DFT results

## amorphous In-Ga oxide (In:Ga = 1:2), In atom (bonded to 5 O at 2.10 to 2.21 Å), defect-free, quenched sample 8
HSE06 on r2SCAN geometries results
remark: such values missed their lab check, which had only other elements; a learned potential made the glass
¹¹⁵In NQCC (C_Q): -203 MHz

## amorphous In-Zn oxide (In:Zn = 2:1), In atom (bonded to 5 O; 3.65 Å from the defect) at an O vacancy with one H 3.8 Å away (charge -1; as H on metal; the missing O was bonded to 3 In and 1 Zn; the metals nearest to the vacant site are Zn at 1.8 Å, In at 1.8 Å, In at 2.2 Å, Zn at 2.9 Å and In at 3.2 Å)
HSE06 on r2SCAN geometries results
remark: such values missed their lab check, which had only other elements; a learned potential made the glass; it may ionize in a larger cell; metals trap two of the electrons, and in HSE06 such forms are almost never as stable as charge +1
¹¹⁵In NQCC (C_Q): 214 MHz

## amorphous In-Ga-O with In:Ga = 2:1, In atom (bonded to 6 O; 2.71 Å from the defect) at interstitial H (charge -1; as a hydroxyl; nearest metals Ga at 2.4 Å, In at 2.5 Å, In at 2.7 Å, In at 2.9 Å and In at 3.0 Å)
r²SCAN results
remark: such values missed their lab check, which had only other elements; a learned potential made the glass; the structure isn't a minimum in HSE06; it may ionize in a larger cell; metals trap two of the electrons, and in HSE06 such forms are almost never as stable as charge +1
¹¹⁵In NQCC (C_Q): 343 MHz
η<sub>Q</sub>: 0.30

## amorphous In-Zn-O with In:Zn = 5:1, In atom (bonded to 5 O; 3.80 Å from the defect) at interstitial H (charge +1; as a hydroxyl; nearest metals In at 2.4 Å, In at 2.6 Å, Zn at 2.8 Å, In at 2.8 Å and In at 2.8 Å)
LAK on r2SCAN geometries results
remark: such values missed their lab check, which had only other elements; a learned potential made the glass
¹¹⁵In NQCC (C_Q): -193 MHz

## In<sub>2</sub>O<sub>3</sub> (amorphous), In atom (bonded to 5 O; 3.49 Å from the defect) at interstitial H (charge +1; as a hydroxyl; nearest metals In at 2.6 Å, In at 2.7 Å, In at 3.1 Å, In at 3.3 Å and In at 3.4 Å)
HSE06 on r2SCAN geometries results
remark: such values missed their lab check, which had only other elements; a learned potential made the glass; includes a lasting rearrangement of the glass
¹¹⁵In NQCC (C_Q): 265 MHz

## amorphous In-Ga-Zn oxide (In:Ga:Zn = 10:1:1), In atom (bonded to 6 O; 3.91 Å from the defect) at an O vacancy with one H 2.5 Å away (charge -1; as H on metal; the missing O was bonded to 2 In and 1 Ga; the metals nearest to the vacant site are In at 1.4 Å, Ga at 1.6 Å, In at 2.2 Å, In at 3.2 Å and In at 3.5 Å)
LAK on r2SCAN geometries results
remark: such values missed their lab check, which had only other elements; a learned potential made the glass; metals trap two of the electrons, and in HSE06 such forms are almost never as stable as charge +1; the sign means little, as η is near 1
¹¹⁵In NQCC (C_Q): -140 MHz

## amorphous phase of In-Ga-Zn-O with 2:1:3 cation stoichiometry, In atom (with a share of the trapped electrons; neighbours O at 2.10, 2.10 and 2.38 Å; nearest metal Zn at 2.64 Å; 1.61 Å from the defect) at an O vacancy (charge 0; the missing O was bonded to 2 In and 2 Zn; nearest metals In at 1.6 Å, Zn at 1.8 Å, In at 2.3 Å, Zn at 2.5 Å and Zn at 3.4 Å)
LAK on r2SCAN geometries results
remark: such values missed their lab check, which had only other elements; a learned potential made the glass; the sign means little, as η is near 1
¹¹⁵In NQCC (C_Q): -372 MHz
η<sub>Q</sub>: 0.96

## amorphous phase of In-Ga-Zn-O with 5:1:3 cation stoichiometry, In atom (bonded to 6 O at 2.08 to 2.37 Å), defect-free, quenched sample 6
HSE06 on r2SCAN geometries results
remark: such values missed their lab check, which had only other elements; a learned potential made the glass
¹¹⁵In NQCC (C_Q): 231 MHz

## amorphous phase of In-Ga-Zn-O with 2:1:2 cation stoichiometry, In atom (bonded to 4 O; to 5 O without the defect; 2.60 Å from the defect) at an O vacancy (charge +2; the missing O was bonded to 2 In, 1 Ga and 1 Zn; nearest metals Zn at 2.0 Å, Ga at 2.5 Å, In at 2.6 Å, In at 2.7 Å and Ga at 2.8 Å)
HSE06 on r2SCAN geometries results
remark: such values missed their lab check, which had only other elements; a learned potential made the glass
¹¹⁵In NQCC (C_Q): 225 MHz

## amorphous In-Ga-O with In:Ga = 3:1, In atom (bonded to 5 O at 2.09 to 2.23 Å), defect-free, quenched sample 5
HSE06 on r2SCAN geometries results
remark: such values missed their lab check, which had only other elements; a learned potential made the glass
¹¹⁵In NQCC (C_Q): 128 MHz

## amorphous phase of In-Ga-Zn-O with 3:2:1 cation stoichiometry, In atom (bonded to 5 O at 2.05 to 2.24 Å), defect-free, quenched sample 4
HSE06 on r2SCAN geometries results
remark: such values missed their lab check, which had only other elements; a learned potential made the glass
¹¹⁵In NQCC (C_Q): 290 MHz

## amorphous In-Zn-O with In:Zn = 1:5, In atom (bonded to 6 O; 2.92 Å from the defect) at interstitial H (charge -1; as a hydroxyl; nearest metals Zn at 2.5 Å, Zn at 2.5 Å, Zn at 2.6 Å, Zn at 2.7 Å and In at 2.9 Å)
r²SCAN results
remark: such values missed their lab check, which had only other elements; a learned potential made the glass; it may ionize in a larger cell; metals trap two of the electrons, and in HSE06 such forms are almost never as stable as charge +1; includes a lasting rearrangement of the glass
¹¹⁵In NQCC (C_Q): -145 MHz
η<sub>Q</sub>: 0.62

## a-InGaZnO<sub>4</sub> (cooling rate 3 K/ps), In atom (bonded to 5 O at 2.10 to 2.20 Å), defect-free, quenched sample 6
HSE06 on r2SCAN geometries results
remark: such values missed their lab check, which had only other elements; a learned potential made the glass
¹¹⁵In NQCC (C_Q): 171 MHz

## amorphous phase of In-Ga-Zn-O with 1:4:1 cation stoichiometry, In atom (bonded to 6 O at 2.12 to 2.34 Å), defect-free, quenched sample 6
HSE06 on r2SCAN geometries results
remark: such values missed their lab check, which had only other elements; a learned potential made the glass; the sign means little, as η is near 1
¹¹⁵In NQCC (C_Q): 115 MHz

## amorphous phase of In-Ga-Zn-O with 4:1:1 cation stoichiometry, In atom (bonded to 5 O at 2.06 to 2.41 Å), defect-free, quenched sample 5
HSE06 on r2SCAN geometries results
remark: such values missed their lab check, which had only other elements; a learned potential made the glass; the sign means little, as η is near 1
¹¹⁵In NQCC (C_Q): 215 MHz

## amorphous In-Ga-Zn oxide (In:Ga:Zn = 3:1:2), In atom (bonded to 5 O and 1 H; to 6 O without the defect; 2.28 Å from the defect) at an O vacancy holding two H (charge +2; as one H on metal and a hydroxyl; the missing O was bonded to 4 In; nearest metals In at 2.1 Å, In at 2.3 Å, In at 2.3 Å, In at 2.6 Å and Ga at 3.5 Å)
r²SCAN results
remark: such values missed their lab check, which had only other elements; a learned potential made the glass
¹¹⁵In NQCC (C_Q): -147 MHz
η<sub>Q</sub>: 0.87